Calculated properties

Compound & Symmetry & Method & Result \\
\hline
K$_{4}$P$_{3}$ & Cmcm & PBEsol, quasi-harmonic to first order & α$_{L}$ (directional mean, 300 K, PBEsol) 24.7 ppm/K; thermodynamic Gruneisen parameter γ$_{th}$ from PBEsol at room temperature 0.96; PBEsol thermal pressure coefficient at room temperature 1.28 MPa/K \\
Li2BaHgSb2 & P3m1 & PBEsol, quasi-harmonic to first order & α$_{L}$ (directional mean, 300 K, PBEsol) 21.1 ppm/K; thermodynamic Gruneisen parameter γ$_{th}$ from PBEsol at room temperature 1.59; PBEsol thermal pressure coefficient at room temperature 2.40 MPa/K \\
Li$_{4}$ZnP$_{2}$ & R$\bar{3}$m & PBEsol, quasi-harmonic to first order & α$_{L}$ (directional mean, 300 K, PBEsol) 29.7 ppm/K; thermodynamic Gruneisen parameter γ$_{th}$ from PBEsol at room temperature 1.80; PBEsol thermal pressure coefficient at room temperature 4.44 MPa/K \\
TcSiP & Cm & PBEsol, quasi-harmonic to first order & α$_{L}$ (directional mean, 300 K, PBEsol) 6.2 ppm/K; average linear thermal expansion coefficient from 300 to 1000 K calculated with PBEsol 7.0 ppm/K; thermodynamic Gruneisen parameter γ$_{th}$ from PBEsol at room temperature 1.44 \\
Zr$_{5}$ZnSb$_{3}$ & P6$_{3}$/mcm & PBEsol, quasi-harmonic to first order & α$_{L}$ (directional mean, 300 K, PBEsol) 8.9 ppm/K; average linear thermal expansion coefficient from 300 to 1000 K calculated with PBEsol 9.3 ppm/K; thermodynamic Gruneisen parameter γ$_{th}$ from PBEsol at room temperature 1.70; PBEsol thermal pressure coefficient at room temperature 3.33 MPa/K \\
LuFe$_{2}$B$_{6}$ & Immm & PBEsol, quasi-harmonic to first order & α$_{L}$ (directional mean, 300 K, PBEsol) 6.3 ppm/K; average linear thermal expansion coefficient from 300 to 1000 K calculated with PBEsol 8.2 ppm/K; thermodynamic Gruneisen parameter γ$_{th}$ from PBEsol at room temperature 1.45; PBEsol thermal pressure coefficient at room temperature 4.66 MPa/K \\
LaB2C2 & P4/mbm & PBEsol, quasi-harmonic to first order & α$_{L}$ (directional mean, 300 K, PBEsol) 5.2 ppm/K; average linear thermal expansion coefficient from 300 to 1000 K calculated with PBEsol 6.6 ppm/K; thermodynamic Gruneisen parameter γ$_{th}$ from PBEsol at room temperature 1.13 \\
TaZn$_{2}$ & Fd$\bar{3}$m & PBEsol, quasi-harmonic to first order & α$_{L}$ (directional mean, 300 K, PBEsol) 10.7 ppm/K; average linear thermal expansion coefficient from 300 to 1000 K calculated with PBEsol 11.2 ppm/K; thermodynamic Gruneisen parameter γ$_{th}$ from PBEsol at room temperature 1.96; PBEsol thermal pressure coefficient at room temperature 5.41 MPa/K \\